{"formula": "orthorhombic SnGe₂", "sg": "Pmm2", "case": "neutral missing germanium atom (v_Ge) (site 8 of 8), 24-atom host supercell", "xc": "HSE06", "mean density of states in a window of roughly ±0.4 eV centred on EF [states/eV per atom]": 0.193}
{"formula": "triclinic Zr₇TiCo₄", "sg": "P1", "case": "intermediate pair configuration", "xc": "r2SCAN", "mean density of states in a window of roughly ±0.4 eV centred on EF [states/eV per atom]": 1.054, "pair interaction energy E_int (negative values indicate attraction) [eV]": -0.040}
{"formula": "Sc2ZrO", "sg": "Cmmm", "case": "neutral Xe interstitial, 36-atom cell", "xc": "r2SCAN", "mean density of states in a window of roughly ±0.4 eV centred on EF [states/eV per atom]": 0.703}
{"formula": "trigonal Nb₂Si₃C₅", "sg": "P3m1", "case": "substitutional antimony on the silicon site (Sb_Si) (site 3 of 3), 16.7% Sb doping", "xc": "v2-sregTM", "mean density of states in a window of roughly ±0.4 eV centred on EF [states/eV per atom]": 0.279}